Calculations on Ba3Hf2TaNbO12 in Cmmm with HSE06 yield a crystal density of 7.52 g cm⁻³ and a signed distance to the hull of all other phases (positive above) of 10 meV per atom. Calculations on Y2In4O9 in P6_3cm, no. 185 (ion: Cu, by: interstitial, directions: 1) with r²SCAN (on a learned potential's structures, which DFT didn't relax again where its forces were small, with any size correction from that potential's own relaxations) yield an interstitial Cu migration barrier along the lowest-energy path of 0.91 eV. Calculations on Fe2PdCu in P4mm, no. 99 with r²SCAN yield a maximum magnetic moment on an individual atom of 3.13 μ_B, a net magnetization of 1.43 T, a spin polarization ratio at the Fermi energy (absolute value) of 70 % and an energy change from FM to the most stable non-FM ordering of 25 meV per magnetic atom. With r²SCAN+rVV10, we obtain for Mg3In2Sn3As8 in P-42m, no. 111 a crystal density of 4.72 g cm⁻³, a signed distance to the hull of all other phases (positive above) of 51 meV per atom and a cohesive energy of the solid of 3.19 eV/atom. Calculations on LaGaSb2 in Cmcm, no. 63 with a learned potential, on slabs that it relaxed and DFT didn't yield an area-weighted surface energy of the Wulff shape (MLIP-relaxed slabs, no DFT relaxation) of 0.84 J/m^2, a fractional contribution of the dominant facet family to the Wulff surface area, using MLFF-relaxed rather than DFT-relaxed slabs of 52 %, a flatness of the Wulff polyhedron based on surface slabs relaxed only with a machine-learned force field of 1.07, an elongation of the equilibrium crystal shape from slabs relaxed with a machine-learned potential rather than DFT of 1.16 and a sphericity of the equilibrium crystal shape from slabs relaxed with a machine-learning potential rather than DFT of 0.93. Calculations on an AgIn23Sb8S48(101) slab in Pm, no. 6 with r²SCAN yield a surface energy of 0.12 J/m^2. With r²SCAN, we obtain for Ni3RhPt2 in P4/mmm, no. 123 a bulk elastic modulus of 234 GPa. With r²SCAN, we obtain for a CaSn2O4(011) slab in Imma, no. 74 a H adsorption energy at an anion site of 0.43 eV. With revTPSS, we obtain for Zr4Ru7As6 in Im-3m, no. 229 a crystal density of 9.54 g cm⁻³ and a density of states at the Fermi level of 0.51 per eV per atom. Calculations on the (100) surface of Mn6TiO8 in Fm-3m with r²SCAN yield a surface energy of 0.78 J/m^2. Calculations on Mo2Re3O2N8H5 in Cm, no. 8 with HSE06 yield a calculated minimum direct band gap of 1.12 eV. Calculations on Ta6Ni16Ge7C in Fm-3m, no. 225 with r²SCAN (remark: the magnetic order is undecided) yield a total magnetic moment per atom of 0.04 μB per atom. Calculations on CsDySeS in P63mc with r²SCAN+rVV10 yield a ΔHf of -2.11 eV/atom. Calculations on Sc2MoSi2 in P4/mbm with r²SCAN yield an average volume per atom of 17.2 A^3/atom. With r²SCAN, we obtain for TiAlSi in Cmcm, no. 63 an average volume per atom of 14.9 A^3/atom. Calculations on HfNi4Cd in F-43m with r²SCAN yield a calculated E_gap of 0.00 eV.